Computed values

* vacancy-ordered double perovskite Rb2PtCl6 (space group Fm-3m), Cs-on-Rb substitution, 1/8 substitution: DFT (PBEsol) (remark: doubtful) energy of substitution -0.14 eV
* In3GaSb4 (space group P-43m): MACE-MPA-0 (machine-learned potential) ΔH_f -0.13 eV/atom
* Ga3As2Sb (space group Imm2), (010) surface, 18.5 Å film: HSE06@PBE EA 3.74 eV
* CsK3IBr3 (space group Pm-3m), neutral Cs vacancy, 32-atom cell: PW91 net magnetic moment of the simulation cell (spin only) 1.003 μ_B, max. atomic spin moment m_s 0.095 μ_B
* AlInGa2O6 (space group R3), Sn-on-Al substitution, 1/4 substitution: DFT (PBEsol) energy of substitution 4.99 eV
* wurtzite InN: r2SCAN meta-GGA (remark: doubtful: the gap is so narrow that the bands may be crossed or inverted) calculated bandgap energy 0.08 eV [measured: band gap = 0.68 eV (300 K, direct)]
* beta-GaS (space group P63/mmc), sheet, 1 layer: r²SCAN+D3(BJ) EA 3.73 eV
* ferroelectric LiNbO3 (space group R3c): HSE06@PBE calculated bandgap energy 5.46 eV [measured: band gap = 4.0 eV (trigonal)]